Zr4CrCo3As4 in Pm, double counting: fixed, bands: pbesol, kelvin: 600 by PBEsol+DMFT at 600 K with a fixed double counting, paramagnetic -> energy gap from paramagnetic DMFT 0.0 eV, largest long-lived local moment of the paramagnet along a single axis from dynamical mean-field theory 1.86 μ_B, max. local √⟨m_z²⟩ (DMFT) 2.65 μ_B
LiCr<sub>4</sub>Se<sub>5</sub> in I4/m by PBEsol+DMFT at 600 K with a fixed double counting, paramagnetic -> energy gap from paramagnetic DMFT 0.0 eV, max. local √⟨m_z²⟩ (DMFT) 3.99 μ_B, largest long-lived local moment of the paramagnet along a single axis from dynamical mean-field theory 3.85 μ_B
Sc5Nb3Fe6Be9Al in R3m, double counting: fixed, bands: pbesol, kelvin: 600 by PBEsol+DMFT at 600 K with a fixed double counting, paramagnetic -> energy gap from paramagnetic DMFT 0.0 eV, DMFT mass enhancement 1.37, DMFT electronic specific heat coefficient per formula unit 53.1 mJ/(mol K²), largest long-lived local moment of the paramagnet along a single axis from dynamical mean-field theory 0.49 μ_B, max. local √⟨m_z²⟩ (DMFT) 1.86 μ_B
Zr<sub>2</sub>Co<sub>2</sub>NiCuAl<sub>2</sub> in R3m, double counting: fixed, bands: r2scan, kelvin: 600 by r²SCAN+DMFT at 600 K with a fixed double counting, paramagnetic -> energy gap from paramagnetic DMFT 0.0 eV, DMFT mass enhancement 1.44, DMFT electronic specific heat coefficient per formula unit 29.8 mJ/(mol K²), largest long-lived local moment of the paramagnet along a single axis from dynamical mean-field theory 0.37 μ_B, max. local √⟨m_z²⟩ (DMFT) 1.41 μ_B
LiFe<sub>4</sub>N<sub>4</sub> in P2<sub>1</sub>/m by r²SCAN+DMFT at 600 K with a fixed double counting, paramagnetic -> energy gap from paramagnetic DMFT 0.0 eV, max. local √⟨m_z²⟩ (DMFT) 2.02 μ_B, largest long-lived local moment of the paramagnet along a single axis from dynamical mean-field theory 0.81 μ_B
Cr<sub>2</sub>TiNb<sub>16</sub>VO<sub>14</sub> in P4/mmm, j: 0.74, double counting: following, bands: pbesol, kelvin: 600 by PBEsol+DMFT at 600 K with J = 0.74 eV, paramagnetic -> energy gap from paramagnetic DMFT 0.0 eV, DMFT mass enhancement 1.54, DMFT electronic specific heat coefficient per formula unit 100.6 mJ/(mol K²), largest long-lived local moment of the paramagnet along a single axis from dynamical mean-field theory 1.40 μ_B, max. local √⟨m_z²⟩ (DMFT) 2.53 μ_B
SrCr4N4 in I4/m, j: 0.64, double counting: fixed, bands: r2scan, kelvin: 600 by r²SCAN+DMFT at 600 K with J = 0.64 eV and a fixed double counting, paramagnetic -> energy gap from paramagnetic DMFT 0.0 eV, largest long-lived local moment of the paramagnet along a single axis from dynamical mean-field theory 0.83 μ_B, max. local √⟨m_z²⟩ (DMFT) 2.11 μ_B
NbMnSi in P-62m, double counting: fixed, bands: r2scan, kelvin: 600 by r²SCAN+DMFT at 600 K with a fixed double counting, paramagnetic -> energy gap from paramagnetic DMFT 0.0 eV, largest long-lived local moment of the paramagnet along a single axis from dynamical mean-field theory 1.00 μ_B, max. local √⟨m_z²⟩ (DMFT) 2.18 μ_B
LuFe<sub>2</sub>SiC in Cmcm, double counting: fixed, bands: pbesol, kelvin: 600 by PBEsol+DMFT at 600 K with a fixed double counting, paramagnetic -> energy gap from paramagnetic DMFT 0.0 eV, DMFT mass enhancement 1.81, DMFT electronic specific heat coefficient per formula unit 29.6 mJ/(mol K²), largest long-lived local moment of the paramagnet along a single axis from dynamical mean-field theory 0.60 μ_B, max. local √⟨m_z²⟩ (DMFT) 1.81 μ_B
Ti8C3N in P63mc by PBEsol+DMFT at 600 K with a fixed double counting, paramagnetic -> energy gap from paramagnetic DMFT 0.0 eV, DMFT mass enhancement 1.17, DMFT electronic specific heat coefficient per formula unit 23.0 mJ/(mol K²), max. local √⟨m_z²⟩ (DMFT) 1.58 μ_B, largest long-lived local moment of the paramagnet along a single axis from dynamical mean-field theory 0.10 μ_B
TiNb<sub>3</sub>C<sub>4</sub> in Cmmm by PBEsol+DMFT at 600 K with a fixed double counting, paramagnetic -> energy gap from paramagnetic DMFT 0.0 eV, DMFT mass enhancement 1.07, DMFT electronic specific heat coefficient per formula unit 7.7 mJ/(mol K²), max. local √⟨m_z²⟩ (DMFT) 1.65 μ_B, largest long-lived local moment of the paramagnet along a single axis from dynamical mean-field theory 0.07 μ_B
WCo3 in P-6m2 by r²SCAN+DMFT at 600 K with a fixed double counting, paramagnetic -> energy gap from paramagnetic DMFT 0.0 eV, max. local √⟨m_z²⟩ (DMFT) 1.57 μ_B, long-lived local magnetic moment (DMFT) 0.70 μ_B
Mn<sub>2</sub>C in Pnnm by r²SCAN+DMFT at 600 K with a fixed double counting, paramagnetic -> energy gap from paramagnetic DMFT 0.0 eV, max. local √⟨m_z²⟩ (DMFT) 2.54 μ_B, largest long-lived local moment of the paramagnet along a single axis from dynamical mean-field theory 1.70 μ_B
NiPd in P4/nmm by PBEsol+DMFT at 600 K with a fixed double counting, paramagnetic -> energy gap from paramagnetic DMFT 0.0 eV, DMFT mass enhancement 2.10, DMFT electronic specific heat coefficient per formula unit 28.4 mJ/(mol K²), max. local √⟨m_z²⟩ (DMFT) 1.07 μ_B, largest long-lived local moment of the paramagnet along a single axis from dynamical mean-field theory 0.50 μ_B
Ti<sub>4</sub>Mn<sub>2</sub>O in Fd-3m, double counting: fixed, bands: pbesol, kelvin: 600 by PBEsol+DMFT at 600 K with a fixed double counting, paramagnetic -> energy gap from paramagnetic DMFT 0.0 eV, DMFT mass enhancement 1.34, DMFT electronic specific heat coefficient per formula unit 15.1 mJ/(mol K²), long-lived local magnetic moment (DMFT) 0.47 μ_B, instantaneous local moment from dynamical mean-field theory 2.18 μ_B
ScTiMn<sub>4</sub> in R3m, double counting: fixed, bands: r2scan, kelvin: 600 by r²SCAN+DMFT at 600 K with a fixed double counting, paramagnetic -> energy gap from paramagnetic DMFT 0.0 eV, largest long-lived local moment of the paramagnet along a single axis from dynamical mean-field theory 1.10 μ_B, max. local √⟨m_z²⟩ (DMFT) 2.39 μ_B
Na3Sr5Nb4V4O24 in C2, double counting: fixed, bands: pbesol, kelvin: 600 by PBEsol+DMFT at 600 K with a fixed double counting, paramagnetic -> energy gap from paramagnetic DMFT 0.0 eV, DMFT mass enhancement 3.52, DMFT electronic specific heat coefficient per formula unit 257.8 mJ/(mol K²), largest long-lived local moment of the paramagnet along a single axis from dynamical mean-field theory 1.06 μ_B, max. local √⟨m_z²⟩ (DMFT) 1.72 μ_B
V2ReMn in Fm-3m, double counting: fixed, bands: r2scan, kelvin: 600 by r²SCAN+DMFT at 600 K with a fixed double counting, paramagnetic -> energy gap from paramagnetic DMFT 0.0 eV, DMFT mass enhancement 1.16, DMFT electronic specific heat coefficient per formula unit 3.6 mJ/(mol K²), long-lived local magnetic moment (DMFT) 0.07 μ_B, max. local √⟨m_z²⟩ (DMFT) 1.90 μ_B
HfFeP in P-62m, double counting: fixed, bands: r2scan, kelvin: 600 by r²SCAN+DMFT at 600 K with a fixed double counting, paramagnetic -> energy gap from paramagnetic DMFT 0.0 eV
Ni<sub>2</sub>Pd<sub>3</sub>Cu in P4/mmm by PBEsol+DMFT at 600 K with a fixed double counting, paramagnetic -> energy gap from paramagnetic DMFT 0.0 eV, DMFT mass enhancement 2.06, DMFT electronic specific heat coefficient per formula unit 65.9 mJ/(mol K²), max. local √⟨m_z²⟩ (DMFT) 1.07 μ_B, largest long-lived local moment of the paramagnet along a single axis from dynamical mean-field theory 0.60 μ_B
V<sub>4</sub>Mn in I4/m, double counting: fixed, bands: r2scan, kelvin: 600 by r²SCAN+DMFT at 600 K with a fixed double counting, paramagnetic -> energy gap from paramagnetic DMFT 0.0 eV, DMFT mass enhancement 1.22, DMFT electronic specific heat coefficient per formula unit 15.3 mJ/(mol K²), largest long-lived local moment of the paramagnet along a single axis from dynamical mean-field theory 0.18 μ_B, max. local √⟨m_z²⟩ (DMFT) 1.84 μ_B
Ni<sub>3</sub>CoV<sub>4</sub>Te<sub>8</sub> in Pm, double counting: fixed, bands: pbesol, kelvin: 600 by PBEsol+DMFT at 600 K with a fixed double counting, paramagnetic -> energy gap from paramagnetic DMFT 0.0 eV, DMFT mass enhancement 1.60, DMFT electronic specific heat coefficient per formula unit 57.5 mJ/(mol K²), largest long-lived local moment of the paramagnet along a single axis from dynamical mean-field theory 0.70 μ_B, max. local √⟨m_z²⟩ (DMFT) 2.09 μ_B
Zr<sub>6</sub>MnRu<sub>3</sub>Al<sub>2</sub>O<sub>2</sub> in R-3m, double counting: fixed, bands: pbesol, kelvin: 600 by PBEsol+DMFT at 600 K with a fixed double counting, paramagnetic -> energy gap from paramagnetic DMFT 0.0 eV, DMFT mass enhancement 1.38, DMFT electronic specific heat coefficient per formula unit 33.6 mJ/(mol K²), largest long-lived local moment of the paramagnet along a single axis from dynamical mean-field theory 1.19 μ_B, max. local √⟨m_z²⟩ (DMFT) 2.39 μ_B
Ho<sub>3</sub>Mn<sub>3</sub>Fe<sub>8</sub>B<sub>4</sub> in P6/mmm, double counting: fixed, kelvin: 600 by r²SCAN+DMFT at 600 K with a fixed double counting, paramagnetic (remark: 4f levels left out; 4f moments left out) -> energy gap from paramagnetic DMFT 0.0 eV, largest long-lived local moment of the paramagnet along a single axis from dynamical mean-field theory 1.63 μ_B